Calculated properties

formula  space group  case  theory  remark  result
corundum (aluminium oxide)  -  substitutional molybdenum impurity at the aluminum site, charge +1, spin 1, about C1 symmetry, nucleus: Al with 6 O at 1.82 to 2.01 Å, 2.87 Å from the atom with the most spin  PBEsol on HSE06 geometries  -  ²⁷Al nuclear quadrupole coupling constant (NQCC) -2.59 MHz; ∫(ρ↑ − ρ↓) dV over the atom's Voronoi cell 0.005 electrons
alpha-quartz SiO2  P3221  As on Si's site next to Mg on Si's site, in its lowest form at each charge  HSEsol  not checked against measurements  defect relaxation volume in charge state -1 at EF = E_VBM 12.5 Å³; relaxation volume in charge state -1 with the Fermi level at the conduction band minimum -4.1 Å³; dE_f/dε_∥ ((001) biaxial strain, tension positive, charge state -1, EF = E_VBM) -58 meV/%; rate of change of the formation energy with uniaxial-stress tensile strain along [100], q = -1, Fermi energy at the valence band edge, lowest value over orientations -50 meV/%; maximum strain derivative of the defect formation energy over orientations, uniaxial tension along [100], charge state -1, Fermi level at the VBM 15 meV/%
melt-quenched amorphous InGaZnO4 (quench rate 3 K/ps)  -  Ga atom (neighbours O at 1.83, 1.86, 1.88 and 1.91 Å; nearest metal Ga at 2.84 Å; 2.13 Å from the defect) at an O vacancy (charge +2; the missing O was bonded to 1 Ga and 2 Zn; nearest metals Zn at 2.1 Å, Ga at 2.1 Å, Zn at 2.9 Å, In at 2.9 Å and Ga at 3.1 Å)  LAK on r²SCAN geometries  such values missed their lab check; a learned potential made the glass; includes a lasting rearrangement of the glass  gallium-71 quadrupolar coupling C_Q 30.2 MHz; quadrupolar asymmetry parameter ηQ 0.42
germanium (100)-(2×1) with a single chlorine on each dimer atom  -  etch step (*Ge)GeCl3 + F(g) → *Ge• + GeCl3F(g) (F• breaking the last Ge-Ge back bond; once the site has reacted with 2 Cl2), 1.28 nm² surface cell  HSE06-D3(BJ)//r²SCAN+rVV10  this method missed its lab check on barriers; includes the strain of a crowded layer; no saddle was found; semilocal DFT tends to lower or remove radicals' barriers  overall energy barrier, desorption included (largest energy rise from any state to any later state) 0.41 eV
an adlayer of MoO2 on Mo(111)  -  1.2 nm² cell  RPBE//rev-vdW-DF2  not checked against measurements  average chemisorption or physisorption energy per adsorbate at 0.8 per nm², negative if bound -5.94 eV; average chemisorption or physisorption energy per adsorbate at 2.5 per nm², negative if bound -6.19 eV; average chemisorption or physisorption energy per adsorbate at 3.3 per nm², negative if bound -5.93 eV; average chemisorption or physisorption energy per adsorbate at 5.0 per nm², negative if bound -5.72 eV; average chemisorption or physisorption energy per adsorbate at 5.8 per nm², negative if bound -5.43 eV; average chemisorption or physisorption energy per adsorbate at 6.7 per nm², negative if bound -5.15 eV
silicon (100) surface in the 2×1 reconstruction with one chlorine atom at each end of every dimer  -  etch step Cl2(g) → Cl (held as an anion, near the surface but with no covalent bond to it) + Cl (on the site's own Si and its neighbour Si), with the surface's Si-Si (the named bond) parted (the first reaction of Cl2 near the Si-Si dimer bond of (*Si)2(*SiCl)SiCl; biaxially strained by -2%), 1.14 nm² surface cell  r²SCAN+rVV10  -  zero-point vibrational energy (ZPVE) correction to the barrier height from the adsorbed state -0.01 eV; ZPE correction to the transition-state energy relative to the separated reactants 0.00 eV; zero-point vibrational energy (ZPVE) correction to the pre-reaction adsorption energy 0.01 eV; ΔZPE of reaction, from isolated reactants to product 0.03 eV
bare GaAs (110) substrate  -  N atom (bonded to 2 H and N, and to Ga of the surface) of intact adsorbed N2H4, surface concentration Γ = 0.74 nm⁻²  r²SCAN ΔSCF on r²SCAN+rVV10 geometries  not checked against measurements  N 1s binding energy shift relative to N bonded to 2 H and N in gas-phase N2H4 -0.17 eV; initial-state N 1s CLS vs. N with 2 H and one N as nearest neighbors in N2H4 vapor 2.71 eV; N 1s BE shift due to final-state effects (ref. N bound to 2 H and N in N2H4 vapour) -2.88 eV
bixbyite indium sesquioxide  Ia-3  substitutional molybdenum impurity at the indium site complexed with a substitutional magnesium impurity at the indium site, charge +1, spin 1/2, on the In site with 6 O at a mean 2.18 Å and the In site with 6 O at a mean 2.19 Å, about C1 symmetry, nucleus: In with 6 O at 2.12 to 2.29 Å, 3.34 Å from the atom with the most spin  DD-PBE0 on HSE06 geometries  -  ∫(ρ↑ − ρ↓) dV over the atom's Voronoi cell 0.012 electrons
Nb  Im-3m  Cd migration by the vacancy mechanism, on Nb's site, paired with a vacancy of Nb  DFT (r2SCAN)  this method missed its lab check on differences between solutes  Q with thermal equilibrium vacancies 3.27 eV; activation energy of diffusion at a fixed vacancy concentration 0.49 eV
planar-constrained hexagonal h-AlN with 4.17% of the cations replaced by Li and 8.33% by Hf  -  zero external stress, random alloy modelled by one Al42Hf4Li2N48 SQS  r²SCAN+rVV10  not checked against measurements  a-axis length 3.338 angstrom; c lattice parameter 4.188 angstrom
gallium(III) antimonide-I  -  palladium interstitial  hybrid DFT (HSE06)  a lower state may be missing; a further charge may be stable; this method missed its lab check  only stable charge state q 0.00 e
4H-carborundum  -  silicon-on-carbon antisite defect complexed with a substitutional sulfur impurity at the carbon site, 4H polytype, charge 0, C1 symmetry, local vibrational mode: the 2nd highest of 3, in a phonon gap  DFT (r2SCAN)  -  mode kinetic energy fraction on the defect Si 0.44; fractional contribution to the mode's kinetic energy from one Si neighbor 2.15 Å from the defect Si (top contributor of 2 such neighbors) 0.22; fractional contribution to the mode kinetic energy from the lesser contributor of 2 silicon atoms 2.15 Å from the defect's silicon 0.17; polar angle θ of the displacement relative to c (defect Si) 82 degrees
Si substituting for Hf at the (-111) twin boundary in monoclinic HfO2  -  charge 0, one solute atom per 1.32 nm²  hybrid DFT (HSE06)  not checked against measurements  Δ(2γ_int) per solute atom in the Rice-Wang model, solute at its most stable site on either fracture surface (negative = embrittling) 0.08 eV
the gas-phase ligand exchange Sb(N(CH3)2)3 + SiH2Cl2 → Sb(N(CH3)2)2Cl + SiH2ClN(CH3)2  -  -  ωB97M-V//ωB97X-D3(BJ)  not checked against measurements; part of the path wasn't followed, so the barrier may be higher; a lower saddle may exist  ΔH‡ (298 K, singlet path, vs. separated reactants) 6.0 kJ mol⁻¹
the reaction Al(N(CH3)2)2(acac)* → Al(N(CH3)2)(acac)* + N(CH3)2* on Al/Ru-terminated RuAl(110)  -  acac: acetylacetonate  rev-vdW-DF2  this method missed its lab check  intrinsic activation energy of the surface step, from the adsorbed reactant 0.89 eV; transition-state level on the energy profile, with the gas-phase reactant as zero -2.07 eV
free-standing (001) slab of antipolar orthorhombic (Pbca) Hf0.5Zr0.5O2 with 6 cation layers  -  indexed on a 10.0 × 5.2 × 5.1 Å cell, Hf and Zr in alternate planes, bare, doped with 2 N for O and 1 O vacancy per 53 Å² cell, dopants in the second cation layer  LDA on r²SCAN+rVV10 geometries  the same calculation in r2SCAN+rVV10 missed its lab check; includes a lasting rearrangement of the host; includes a move of the O vacancy to the surface; the doped film is only metastable with the dopants in the middle; includes a lasting rearrangement of the host with the dopants in the middle; includes a rearrangement of a face with the dopants in the middle  segregation energy E_seg relative to the slab center (negative = favorable) -0.384 eV per N
non-crystalline In-Ga oxide of metal composition In:Ga = 1:2  -  Ga atom (bonded to 4 O; to 5 O without the defect; 2.45 Å from the defect) at an O vacancy (charge 0; the missing O was bonded to 3 Ga; nearest metals Ga at 1.5 Å, Ga at 1.5 Å, Ga at 2.4 Å, Ga at 3.0 Å and Ga at 3.0 Å)  LAK on r²SCAN geometries  such values missed their lab check; a learned potential made the glass  gallium-71 quadrupolar coupling C_Q 23.6 MHz
monoclinic (P21/c) Hf0.5Zr0.5O2 with Tm on 6.25% of the cation sites and compensating vacancies on 1.56% of the O sites  -  stress-free, one quasi-random Hf15Zr15Tm2O63 cell  HSE06 on r²SCAN+rVV10 geometries  not checked against measurements; 4f levels left out  calculated electronic band gap (counting any defect levels) 5.20 eV
hafnium orthosilicate  I41/amd  nickel interstitial  r²SCAN with HSE06 band edges  a lower state may be missing; a further charge may be stable  highest stable defect charge state 3 e
amorphous 2:3:1 indium-gallium-zinc oxide  -  H atom (of a hydroxyl; nearest O at 0.982 and 1.91 Å; its O has Ga at 1.95 Å (which has 5 O), In at 2.18 Å (6 O), In at 2.51 Å (5 O)) at interstitial H (charge -1; as a hydroxyl; nearest metals Ga at 2.5 Å, In at 2.6 Å, In at 2.7 Å, In at 3.0 Å and In at 3.2 Å)  DFT (r2SCAN)  such values missed their lab check, which had only other elements; a learned potential made the glass; it may ionize in a larger cell; metals trap two of the electrons, and in HSE06 such forms are almost never as stable as charge +1  electric quadrupole coupling constant C_Q of the ²H nucleus 0.243 MHz; quadrupolar asymmetry parameter ηQ 0.09
breakdown of OC(O)CC(O)O already adsorbed on iridium (100) into CC(O)O* and CO2*  -  -  harmonic transition-state theory on RPBE//rev-vdW-DF2  -  log10 of the forward rate coefficient in s⁻¹ at 200 °C 2.8; log10 of the forward rate coefficient in s⁻¹ at 300 °C 4.7; log10 of the forward rate coefficient in s⁻¹ at 400 °C 6.1; log10 of the reverse reaction rate per site in s⁻¹ at unit coverages and 300 °C 6.3
amorphous In-Ga-Zn oxide (In:Ga:Zn = 5:1:6)  -  Zn atom (bonded to 4 O; 2.19 Å from the defect) at an O vacancy holding one H (charge +1; as H on metal; the missing O was bonded to 4 Zn; nearest metals Zn at 1.9 Å, Zn at 1.9 Å, Zn at 1.9 Å, Zn at 2.2 Å and Ga at 3.4 Å)  LAK on r²SCAN geometries  such values missed their lab check; a learned potential made the glass  ⁶⁷Zn NMR quadrupolar coupling parameter C_Q 35.0 MHz
parallel bilayer of H-WTe2 on GaS in AbbA CaC stacking  -  stacking sequence read from the bottom up, capital letters denote anions, lattice-matched by strain  rev-vdW-DF2  not checked against measurements  valence-band maximum (VBM) vs. vacuum above the slab -4.961 eV; CBM vs. vacuum (top surface) -3.926 eV
S added to a threefold-coordinated C atom (bonded to three Si) near the interface of SiO2 with the polar surfaces of 4H-SiC  -  0.9 Å deep in 4H-SiC, interface 2, C-face (000-1) 4H-SiC/SiO2  HISS  one site in one model; shallow levels aren't counted; a lower structure may be missing; its depth differs with its charge  most stable defect charge state at the valence-band edge of 4H-SiC 1 e; stable defect charge in the n-type limit (EF = E_CBM) of 4H-SiC -1 e
a-ZrF4  -  ligand transfer F* + Si(CH3)4 → CH3* + SiF(CH3)3, which hands CH3 to a top Zr atom (originally bonded to 6 F), 1.39 nm² surface cell  r²SCAN+rVV10  this method missed its lab check on barriers; one site of one small amorphous model  activation energy from the adsorbed state 1.56 eV; transition-state energy vs. reactants at infinite separation 1.08 eV; ETS − E_products(ads) 1.26 eV; overall energy barrier, desorption included (largest energy rise from any state to any later state) 1.56 eV
amorphous 1:3:2 indium-gallium-zinc oxide  -  Zn atom (bonded to 5 O; 2.17 Å from the defect) at an O vacancy (charge +2; the missing O was bonded to 2 Ga and 1 Zn; nearest metals Ga at 2.0 Å, Zn at 2.2 Å, Ga at 2.2 Å, Ga at 2.9 Å and Ga at 2.9 Å)  LAK on r²SCAN geometries  such values missed their lab check; a learned potential made the glass  ⁶⁷Zn NMR quadrupolar coupling parameter C_Q -19.0 MHz
gas-phase dissociative electron attachment e⁻ + SbH2(OSiMe3) → SbH2 + OSiMe3⁻  -  -  r²SCAN-D4//ωB97X-D3(BJ)  not checked against measurements  thermochemical threshold at 0 K 0.43 eV
titanium mononitride  Fm-3m  vacancy-mediated gallium diffusion, on the N sublattice, in a pair with one N vacancy  DFT (r2SCAN)  -  Bader charge of Ga in the lowest-energy configuration -1.20 e; magnetic moment of Ga in the lowest-energy state 0 μB; ΔV_rel (ground state) 13.0 Å³; minimum Ga-Ti distance in the ground state 2.28 angstrom
bulk GaSb (F-43m) in which 3.12% of the antimony sites are occupied by oxygen (impurity density 5.5×10²⁰ cm⁻³)  -  periodic neutral doping, host r2SCAN-rVV10 lattice, site symmetry 3m, without spin-orbit coupling  LAK on r²SCAN geometries  not checked against measurements; another form is close in energy, and other methods may prefer it; its carriers are neither clearly free nor bound  VBM shift upon doping, with host-core alignment -0.106 eV; fraction of spectral weight preserved at the valence band edge 86 %; VBM weight on O 0.9 %
polar Pca2₁ Hf0.5Zr0.5O2 containing Sr on 3.12% of cation sites together with compensating O-site vacancies on 1.56% of O sites  -  uniform cation-plane-crossing switching path through Pbcm (oxygen crosses), (001) film, ε_biax = 0%, one quasirandom Zr16Hf15SrO63 cell  r²SCAN+rVV10  not checked against measurements  energy barrier to polarisation reversal, ΔEb 148.0 meV per formula unit; total energy change on polarization reversal with the dopant configuration frozen 0.8 meV per formula unit; spontaneous polarization Ps (half the switched charge along c) 65.1 μC/cm²
Cl/In0.5Ga0.5As(110) with 4.1 Cl atoms nm⁻² adsorbed on the originally clean surface  -  removal of one surface atom as InCl3(g), 1.46 nm² surface cell  rev-vdW-DF2//r²SCAN+rVV10  not checked against measurements; a rebuilt layer, which a real surface needn't reach; an upper bound; the alloy is an ordered stand-in  energy of removal at the most favourable site found, using surface ligands where any are needed 2.55 eV
CdMg3Te4  P-43m  substitutional rhenium impurity at the magnesium site, ordered phase of the alloy  r²SCAN+rVV10  the spin is unsure; this charge state isn't settled  Re site-projected magnetic moment inside the PAW augmentation sphere, defect charge +3 1.45 μB; Re site-projected magnetic moment inside the PAW augmentation sphere, defect charge -1 2.94 μB